Calculated properties

wurtzite GaN in P6₃mc, no. 186, O_{N} center, charge state +1, free-carrier scattering neglected, defect concentration 1 × 10²⁰ cm⁻³, directionally averaged; HSE06 (partly with r2SCAN force constants) + T-matrix and Boltzmann transport (remark: the same calculation in r2SCAN missed its lab check on dopants that give free carriers; the defect's scattering is probably a little low); κ_lat(200 K) 319 W/m·K; κ_lat(400 K) 141 W/m·K; κ_lat(600 K) 91.7 W/m·K
4H-SiC, Nb_{C} center, site 2a, first coordination shell 4 × Si, average site–Si distance 1.89 Å; HSE06 (remark: a further charge may be stable); lowest stable charge state -1 e
diamond (C), (Cᵢ–Hᵢ) defect complex, charge +1, Cs symmetry, local vibrational mode: the highest of 6 found about its light atoms, mainly a stretch of C-H; r²SCAN; change in harmonic wavenumber upon deuteration at the defect's H site -1025.5 cm^-1; harmonic H/D frequency ratio with the defect's H replaced by D 1.370; harmonic isotopic shift Δν relative to ¹²C on ¹³C labeling of the defect's C atom -8.8 cm^-1
baddeleyite-type HfO₂, Bᵢ center, charge +2, spin 1/2, about C1 symmetry, nucleus: O with 1 B at 1.44 Å and 3 Hf at 2.15 to 2.26 Å, 1.44 Å from the atom with the most spin; HSE06 (remark: this charge is never the stable one); isotropic ¹⁷O hyperfine constant A_iso -34.4 MHz; ¹⁷O anisotropic hfi parameter (A∥ − a)/2 -10.8 MHz; electric quadrupole interaction constant eQV_zz/h of O-17 -2.93 MHz; ηQ 0.58; atomic spin population (Voronoi partitioning) 0.066 electrons; net s-electron spin within the atom's projector augmented-wave sphere 0.004 electrons
Ru_Mo defect in a free-standing 2H-MoTe₂ monolayer; rev-vdW-DF2 (remark: such values missed their lab check); charge-state transition level (+2/+1) referenced to the VBM -0.27 eV; charge-state transition level (+2/+1) under the CBM 1.37 eV; Fermi-level position of the +2/+1 charge-state transition, with the vacuum level as zero -5.35 eV; charge-state transition level (+1/0) referenced to the VBM 0.29 eV; charge-state transition level (+1/0) under the CBM 0.82 eV; Fermi-level position of the +1/0 charge-state transition, with the vacuum level as zero -4.79 eV
O-O dimer formed by self-trapped holes (peroxide, defect charge +2) in an amorphous oxide with cation ratio In:Ga:Zn = 3:1:1, mean across valence-band-edge sites, εF at the CBM, defect-free film as reference; r²SCAN (remark: a learned potential made the glass; not checked against measurements, and a related check on crystals missed); defect formation energy E^f[X^q] for q = +2 2.40 eV
gas-phase dissociative ionization e⁻ + Mo(NtBu)2(OH)2 → Mo(NtBu)2(OH)⁺ + OH + 2 e⁻; ωB97M-V//ωB97X-D3(BJ) (remark: not checked against measurements); thermochemical threshold Eth(0 K) 11.39 eV
CaZn5 in P6/mmm, r2SCAN structure; HSE06 + Boltzmann transport with a constant mean free path (remark: the same calculation in r2SCAN missed its lab check); ordinary Hall effect (OHE) coefficient in a weak a-axis magnetic field at 295 K (negative for electrons) 1.75 ×10⁻¹⁰ m³/C; normal Hall coefficient at 295 K in a weak magnetic field parallel to c (negative for n-type conduction) 0.539 ×10⁻¹⁰ m³/C; orientationally averaged weak-field ordinary Hall coefficient at 295 K 1.34 ×10⁻¹⁰ m³/C
Y-doped polar orthorhombic Hf₀.₅Zr₀.₅O₂ (Pca2₁) with Y on 18.8% of cation sites and charge-compensating vacancies on 4.69% of O sites, fully relaxed (zero stress), one Hf₁₃Zr₁₃Y₆O₆₁ SQS realization, single ferroelectric domain, Voigt axes 1 ∥ long lattice vector and 3 ∥ P counted from fluorite; LDA (remark: not checked against measurements; the polar phase is strongly distorted; a more distorted form of the stress-free polar phase is lower; functionals disagree widely); piezoelectric tensor component e33 -0.09 C/m2
α-cristobalite SiO2(101) with 4.9 single silanols per nm², O atom (in C4H10AlO; bonded to C and Al; accepting an H bond from O) of the adsorbed product of the step O-H* + AlMe2(OiPr) → O-AlMe(OiPr)* + CH4, coverage 0.61 per nm²; r2SCAN on r2SCAN+rVV10 geometries (remark: the product may have lower forms); Bader charge on O in the ground state -1.37 e; final-state partial charge on O from Bader analysis, including the charge of the core hole -0.78 e; increase in the adsorbate's Bader electron population with the core hole (an overestimate of the charge transfer) 0.12
epitaxial AlAs/GaAs(001) stack with AlAs strained to the in-plane lattice constant of GaAs, interface index 2; TASK (remark: the same calculation in HSE06 missed its lab check); valence band offset (VBM of GaAs less that of AlAs) 0.61 eV
2H-MoS₂ in P6₃/mmc, no. 194, Taᵢ center; r2SCAN+rVV10 with HSE06 band edges (remark: a lower state may be missing; spin-orbit coupling matters here, and is left out; less sure for a partly filled d or f shell; a charge may not be stable); charge-state transition level (+3/+2) referenced to the VBM 0.25 eV; charge-state transition level (+3/+2) under the CBM 1.23 eV